DFT-PBEsol gives a periodically ordered alloy containing 1 Ru_Cu per 16 Cu lattice sites in Cu in Fm-3m, no. 225 (charge-neutral Cu<sub>15</sub>Ru supercell (Im-3m) under uniaxial tensile stress along [110]) a true stress σ at a tensile strain of 1% of 1.48 GPa, a true stress σ at a tensile strain of 2.5% of 3.26 GPa, a true stress σ at a tensile strain of 5% of 5.12 GPa, a true stress σ at a tensile strain of 6.2% of 5.49 GPa, a true stress σ at a tensile strain of 7.1% of 5.57 GPa and a true stress σ at a tensile strain of 7.5% of 5.55 GPa.
RPBE predicts that IrSi in Pnma (MnP-type structure, axes b < a < c, in tension along [010], other stresses relaxed) (remark: past the first instability in r2SCAN) has a true stress σ at a tensile strain of 30% of 18.4 GPa.
DFT-r2SCAN gives FeCo in Pm-3m, no. 221 (under uniaxial tension along [100], all other stress components relaxed) a true stress σ at a tensile strain of 15% of 21.0 GPa, a true stress σ at a tensile strain of 17.5% of 22.2 GPa, a true stress σ at a tensile strain of 19.2% of 22.9 GPa, a true stress σ at a tensile strain of 20% of 22.7 GPa, a true stress σ at a tensile strain of 21.2% of 21.9 GPa and a true stress σ at a tensile strain of 22.5% of 19.3 GPa.
DFT-PBEsol predicts that Al<sub>3</sub>Ti in I4/mmm, no. 139 (D0₂₂, uniaxial tension along [001], other stresses relaxed) has a true stress σ at a tensile strain of 15% of 22.1 GPa, a true stress σ at a tensile strain of 17.5% of 23.8 GPa and a true stress σ at a tensile strain of 20% of 25.1 GPa.
RPBE gives InAs in F-43m (under a constant hydrostatic tension of 2 GPa, in tension along [100], other stresses relaxed, stress and strain counted from the hydrostatic state) a true stress σ at a tensile strain of 1% of 0.42 GPa, a true stress σ at a tensile strain of 2.5% of 1.09 GPa, a true stress σ at a tensile strain of 5% of 2.22 GPa, a true stress σ at a tensile strain of 7.5% of 3.36 GPa, a true stress σ at a tensile strain of 10% of 4.48 GPa and a true stress σ at a tensile strain of 12.5% of 5.55 GPa.
DFT-r2SCAN gives ZrN in Fm-3m (under a constant hydrostatic pressure of 8 GPa, in tension along [111], other stresses relaxed, stress and strain counted from the hydrostatic state) (remark: past the first instability in r2SCAN) a true stress σ at a tensile strain of 37.5% of 102.2 GPa, a true stress σ at a tensile strain of 40% of 104.0 GPa, a true stress σ at a tensile strain of 42.5% of 105.0 GPa, a true stress σ at a tensile strain of 45% of 104.4 GPa and a true stress σ at a tensile strain of 47.5% of 102.1 GPa.
DFT-PBEsol gives CeO2 in Fm-3m (fluorite-type structure, in tension along [100], other stresses relaxed) (remark: past the first instability in r2SCAN) a true stress σ at a tensile strain of 22.5% of 55.3 GPa, a true stress σ at a tensile strain of 25% of 59.5 GPa, a true stress σ at a tensile strain of 27.5% of 63.3 GPa, a true stress σ at a tensile strain of 30% of 66.6 GPa, a true stress σ at a tensile strain of 32.5% of 69.4 GPa and a true stress σ at a tensile strain of 35% of 71.6 GPa.
DFT-PBEsol predicts that a periodically ordered alloy containing 1 Ru_Mo per 16 Mo lattice sites in Mo in Im-3m, no. 229 (neutral Mo<sub>15</sub>Ru supercell, space group Pm-3m, uniaxial tension along [100], transverse stresses relaxed) has a true stress σ at a tensile strain of 12.5% of 25.9 GPa and a true stress σ at a tensile strain of 15% of 22.5 GPa.